First-principles data

| formula | symmetry | theory | remark | result |
|---|---|---|---|---|
| Y₅Tl₂Al₂ | Cmce, orthorhombic | DFT-r2SCAN | - | net spin moment 0.00 Bohr magnetons per atom |
| 2D heterostructure Bi₂Te₂S/In2Se3-down | - | HSE06 with r2SCAN's spin-orbit shift | - | calculated bandgap of In₂Se₃-down 1.50 eV |
| TmTl(110) (Pm-3m) deposited on SrZn₂As₂(0001) (P-3m1) | - | r2SCAN+rVV10 with HSE06 band edges | this method failed a lab check: a barrier's change between two metals on one substrate; 4f levels left out | electron barrier height 0.710 eV; hole barrier height 0.377 eV |
| SrSi₆N₈(100) (Imm2)/CaO(100) (Fm-3m) heterojunction | - | r2SCAN+rVV10 with HSE06 band edges | - | valence band offset ΔEv (positive if lower in CaO) 1.68 eV; conduction band offset ΔEc (positive if lower in CaO) 0.812 eV |